## Cu₂LuGdGe₂ (No. 156)
r2SCAN results
formation energy: -0.71 eV/atom

## KTiCl3 (Pnma)
r2SCAN+U+rVV10 results
formation energy: -2.04 eV/atom

## CdBaO₂ (No. 166)
r2SCANh results
formation energy: -1.91 eV/atom

## CoKBr₃ (No. 194)
r2SCAN+rVV10 results
formation energy: -1.16 eV/atom

## AlPtSi (No. 62)
r2SCAN results
formation energy: -0.49 eV/atom

## NiFe (No. 141)
r2SCAN results
formation energy: -0.06 eV/atom

## Cd₂CsSe₃ (No. 5)
r2SCAN+rVV10 results
formation energy: -0.86 eV/atom

## CoRbF₄ (No. 189)
r2SCAN+U results
formation energy: -2.50 eV/atom